1. NbPo2H (R3m), ultrathin sheet, 1 layer: HSE06+D3 ionisation energy 4.62 eV
2. BaPdO3 (C2/m): PBEsol Voigt–Reuss–Hill shear modulus 31.33 GPa, Young's modulus (Voigt–Reuss–Hill average) 83.53 GPa, Poisson's ratio (Voigt–Reuss–Hill average) 0.333, speed of sound (longitudinal, polycrystalline) 4.342 km s⁻¹, transverse elastic wave velocity in the polycrystal 2.173 km s⁻¹, θD from the mean sound velocity 296.9 K
3. HfGe2 (P6_222), (0001) facet, 21.0 Å film: HSE06 average DOS within approximately ±0.2 eV of the Fermi level 0.367 states/eV per atom
4. HfRhNiSn (F-43m), neutral rhodium antisite on the hafnium site (Rh_{Hf}), 32-atom cell, from the pure elements: MACE-MPA-0 (machine-learned potential) formation enthalpy 1.64 eV
5. Ag2TlAsS4 (I222), (001) facet, 12.1 Å film: PBEsol conduction band minimum below the vacuum level 4.39 eV
6. Mg2ZnBN3 (P6_3/mmc): mBJ calculated widest gap in the density of states around EF 1.675 eV, calculated energy gap between occupied and unoccupied states 1.675 eV
7. Hf2VC3 (I4/mmm), (110) facet, 9.0 Å film: HSE12s+SOC calculated band-gap energy 0.00 eV
8. HfPd2In (P4/mmm): r²SCAN+rVV10 average DOS within approximately ±0.4 eV of the Fermi level 0.455 states/eV per atom
9. PbCd3S4 (Cm): r2SCAN a 14.89 angstrom, unit-cell parameter b 4.267 angstrom, lattice parameter c 6.893 angstrom, density 5.358 g/cc, average nearest-neighbor distance ⟨dNN⟩ 2.563 angstrom, angle between the a and c axes of the conventional cell 107.8 degrees
10. Ba2CuO3 (Immm), substitutional zinc impurity at the copper site (Zn_{Cu}), 1 in 5: PBEsol ΔE_sub -0.75 eV
11. Bi2Sb2Se3Te3, ultrathin sheet: PBEsol+D3 conduction band minimum below the vacuum level 5.01 eV
12. CaPdGa2Ge (I4mm), (100) surface, 8.2 Å film: LDA average DOS within approximately ±0.2 eV of the Fermi level 0.322 states/eV per atom
13. Fe3Ge (Fm-3m), substitutional chromium impurity at the germanium site (Cr_{Ge}), 1 in 8: PBEsol (remark: doubtful) average DOS within approximately ±0.4 eV of the Fermi level 0.897 states/eV per atom, spin polarization near EF 2.40 %, net spin magnetisation per cell 39.9 μB, largest on-site spin moment 2.628 μB
14. MgPt2Ni (P4/mmm): HSE06 largest on-site spin moment 1.325 μB
15. RbAlSbH (R3m): PBEsol min. optical phonon freq. at Γ (imag. as negative) 68.87 1/cm
16. Ba3Au2Zn2P4 (P-3m1), neutral barium vacancy (V_{Ba}) (next to 6 Au and 6 P), 33-atom cell, from the pure elements: r²SCAN+SOC (remark: doubtful: it includes the strain energy of another functional's geometry) formation enthalpy 3.59 eV
17. inverse Heusler Fe2CoGe: r²SCAN+rVV10 average DOS within approximately ±0.4 eV of the Fermi level 0.621 states/eV per atom, spin polarization near EF -32.95 %, largest on-site spin moment 2.851 μB
18. Bi3Te2Se2 (C2/m), (110) facet, 8.3 Å film: TASK calculated band-gap energy 0.33 eV
19. InAl3N2As2 (P3m1), (11-20) surface, 5.5 Å film: LDA conduction band minimum below the vacuum level 4.74 eV
20. Sn4PtS10 (P-3m1), neutral tin vacancy (V_{Sn}) (site 2 of 2), 45-atom cell, from the pure elements: rVV10 formation enthalpy 2.83 eV
21. Sc4FeGa, slab cut parallel to the (010) plane, about 12 Å thick (on the ordered crystal's own axes): MS-PBEl work function φ 3.25 eV
22. Pb7S5Se2 (R-3m), neutral lead vacancy (V_{Pb}) (site 3 of 4), 42-atom cell, from the pure elements: LDA (remark: doubtful: it includes the strain energy of another functional's geometry) formation enthalpy 2.48 eV
23. ZrTiSe3Te (P3m1): LDA (remark: doubtful) average DOS within approximately ±0.4 eV of the Fermi level 0.307 states/eV per atom
24. LaNiCuGa (R3m), (11-20) surface, 6.3 Å film: PBEsol γ_surf 1.34 J/m²
25. BaI4 (P-1), (100) facet, 17.2 Å film: MS1 ionisation energy 6.14 eV
26. Ta3V2CN4 (P-6m2), neutral nitrogen vacancy (Vac_{N}) (next to 6 Ta), 40-atom cell: r2SCAN average DOS within approximately ±0.4 eV of the Fermi level 0.334 states/eV per atom
27. GeSi2 (P2/m), substitutional phosphorus impurity at the silicon site (P_{Si}) (next to 2 Ge and 2 Si), 1 in 16: HSE06 calculated widest gap in the density of states around EF 0.902 eV, calculated energy gap between occupied and unoccupied states 0.000 eV
28. MnFe4PtNi4 (P4mm), (110) facet, 7.2 Å film: PBEsol net magnetic moment μ 1.78 Bohr magnetons per atom
29. TaAl (P6_3/mmc), (10-10) facet, 12.6 Å film: HSE06 calculated band-gap energy 0.00 eV [experimental value: bulk TaAl (phase not stated): band gap = 0 eV (metallic, no gap)]
30. ZrSiO4 (I41/amd), Cr substituting for Si, 1 in 8: r²SCAN+rVV10 net spin magnetisation per cell 2 μB, largest on-site spin moment 1.552 μB
31. ZrAuGa (F-43m), (110) surface, 13.2 Å film: HISS+SOC work function φ 4.07 eV
32. Au8In3 (C2/m), substitutional tin impurity at the indium site (Sn_{In}) (next to 11 Au and 1 In), 1 in 9: r2SCAN a 9.536 angstrom, unit-cell parameter b 4.175 angstrom, lattice parameter c 10.55 angstrom, average distance from the dopant site to its 12 nearest neighbors 3.013 angstrom, volume change per atom 0.400 %